SrLaNiCoO$_6$ (I$\bar{4}$) was studied in r2SCAN, where its density equals 6.56 g/cm³, its energy above competing phases equals 48 meV/atom and its cohesive energy equals 5.43 eV/atom.